First-principles data

## tetragonal copper tantalum sulfide [I-42m]
HSE06 results
volume per atom: 19.3 Å³/atom

## CsGaH3 [P-1]
r2SCAN results
E_f: -0.29 eV atom⁻¹

## Mg2Zr3N5 [C2/m], (10-3) surface
the study of adsorption in HSE06 (starting from r2SCAN's structures) results
O adsorption energy (HSE06): -0.78 eV

## hexagonal AlMgY [P-62m]
r2SCAN results
ρ_calc: 3.27 g cm⁻³
energy relative to competing phases: -18 meV per atom
atomisation energy per atom: 3.51 eV atom⁻¹
DOS at E_F: 0.16 per eV per atom

## rhombohedral Ta3ZnAg3BaO12(3-2-12) surface [R-3]
r2SCAN results
remark: perhaps lowered by a distortion
surface energy: 0.87 J m-2

## trigonal strontium metaniobate(10-11) surface [P-31m]
r2SCAN results
surface energy: 0.64 J m-2

## K3LaIr6O19 [R3], neutral O vacancy
r2SCAN results
vacancy-induced Δμ_tot: 0.07 μ_B

## hexagonal GaInTi6 [P-6m2]
PBEsol results
ρ_calc: 5.89 g cm⁻³
energy relative to competing phases: 18 meV per atom
DOS at E_F: 0.71 per eV per atom

## tetragonal Re2Mo11Ge2 [I4/mmm]
r2SCAN results
E_f: 0.01 eV atom⁻¹

## cubic Cd3Ni2Ti [Fd-3m]
r2SCAN results
net spin moment: 0.00 μ_B/atom

## Ti2Mo2GeC3 [P63/mmc]
r2SCAN results
E_f: -0.56 eV atom⁻¹

## tetragonal NaCaMg4Cr4Si5O24As [I-4c2], neutral vacancy on the O sublattice, at the O-rich extreme
r2SCAN+U results
formation energy: 3.01 eV

## cubic La2Pb2O7 [Fd-3m]
r2SCAN+rVV10 results
net spin moment: 0.00 μ_B/atom

## monoclinic Al3Zn2Cd2Cu3Te8Se2 [C2]
r2SCAN results
calculated energy band gap: 1.08 eV

## monoclinic Mo7W2Se4S62 [C2]
HSE06+D3 results
calculated E_g (direct): 2.37 eV
calculated E_g^SOC: 2.28 eV
ρ_calc: 3.08 g cm⁻³
energy relative to competing phases: 43 meV per atom

## NbMoTe3I [C2/m]
HSE06 results
calculated energy band gap: 0.00 eV

## rhombohedral neodymium indium oxide [R3c]
r2SCAN results
E_f: -2.71 eV atom⁻¹

## orthorhombic HfNd2BO2N3 [Pnma]
TASK results
remark: 4f levels left out
calculated energy band gap: 2.01 eV

## Sc5Si3 [P63/mcm], (0001) surface
r2SCAN results
remark: on (0001), C next to Sc, H to Sc and Si
r²SCAN barrier height ΔE‡ for dissociating adsorbed CH4: 0.97 eV
r²SCAN barrier height E_b for dissociative chemisorption of gaseous CH4: 0.61 eV
E_TS(CH4 dissociation, r²SCAN): 0.61 eV

## orthorhombic Ga20Zn4Nb8H [Pmm2], spin polarisation off
r2SCAN results
calculated energy band gap: 0.00 eV

## triclinic TcNiCu2O4(001) surface [P-1], on: cation
r2SCAN+U results
adsorption energy E_ads of CO on a surface metal or metalloid cation: -0.87 eV

## orthorhombic InZnBr3 [Pnma]
r2SCAN+rVV10 results
E_f: -0.87 eV atom⁻¹

## Sn2TeBr2 [R-3m]
HSE06+D3 results
net spin moment: 0.00 μ_B/atom

## rhombohedral Sc4Hf3Zr2C6N2HF [R3m]
r2SCAN results
ρ_calc: 7.33 g cm⁻³
energy relative to competing phases: 28 meV per atom
atomisation energy per atom: 6.97 eV atom⁻¹
DOS at E_F: 0.09 per eV per atom

## Sc3ZrGaSi2Te [Cmcm]
r2SCAN+rVV10 results
energy relative to competing phases: 30 meV per atom
atomisation energy per atom: 5.19 eV atom⁻¹

## monoclinic Sc6GeC2Se3 [C2/m]
r2SCAN results
volume per atom: 17.9 Å³/atom

## RaZn3O4 [P3121]
r2SCAN+rVV10 results
E_f: -1.88 eV atom⁻¹

## Zn4GeTe5 [P3m1]
HSE06 results
calculated energy band gap: 1.61 eV

## KGaTi2O6 [Cmcm]
r2SCAN+rVV10 results
net spin moment: 0.00 μ_B/atom

## tetragonal strontium oxyorthosilicate [P4/ncc]
r2SCAN+U, at the excited state's structure results
E_CBM − E(Ce³⁺ 5d): 1.39 eV

## trigonal InCd4Ti4B6 [P3m1]
PBEsol results
E_f: -0.68 eV atom⁻¹

## monoclinic MgAg2SiSe3S [Cm]
HSE06 with spin-orbit coupling where it matters, at 300 K results
hole density-of-states effective mass (HSE06): 1.47 m0